Formula	Symmetry	Case	Functional	Calculated energy band gap [eV]	observed
marcasite iron(II) disulfide	-	-	LDA	0.9	-
chalcopyrite copper aluminum sulfide	I$\bar{4}$2d, No. 122	-	WC	1.7	band gap 3.49 eV (chalcopyrite, 300 K, direct, electroreflectance)
magnesium silicide (Mg$_{2}$Si)	Fm$\bar{3}$m, No. 225	-	HSEsol	0.5	band gap 0.77 eV (antifluorite, 0 K)
YLuSe2F2	R-3m	+0.8% biaxial strain in the (0001) plane	GGA-PBE	1.9	-
ilmenite sodium antimonate	R$\bar{3}$, No. 148	-	HSE06@PBE	4.5	band gap 3.6 eV (ilmenite)
SiGe	Pmma, No. 51	(100) plane strained biaxially by -3%, remaining dimensions unchanged	GGA-PBEsol	0.0	Si0.5Ge0.5 (alloy, amorphous): optical gap 1.43 eV (film, hydrogenated a-Si,Ge:H, about 50 at.% Ge, magnetron sputtered, Tauc plot)
HgZn$_{3}$S$_{2}$Se$_{2}$	Cm, No. 8	+1.5% uniaxial deformation along [100]	HSE06@PBE	1.3	-
LaTiAl2O6	R32	on the lattice of LaYAl2O6	GGA-PBE	0.0	-
CoVSi$_{2}$	Pmmm, No. 47	-	r²SCAN	0.0	-
Cu$_{2}$Sc$_{2}$S$_{3}$Se	C2, No. 5	-	r²SCANh	2.0	-
CsAu$_{2}$Br$_{3}$	Cmcm, No. 63	in the CsAu$_{2}$I$_{3}$ lattice	HSE06@PBE	2.4	-
CoTe	P63/mmc	+0.75% biaxial strain in the (0001) plane	r²SCAN+SOC	0.0	-
PdIr$_{3}$GeSi$_{3}$	Pm, No. 6	-	GGA-PBEsol	0.0	-
Ir$_{3}$Ni$_{3}$GeSi$_{2}$	P$\bar{6}$, No. 174	-2.25% isotropic strain within the (0001) plane	WC	0.0	-
TaV$_{5}$CN$_{5}$	P3m1, No. 156	-	GGA-PBEsol	0.0	-
AlTaO4	Cmc21	+3% uniaxial strain along [001]	GGA-PBE	3.7	-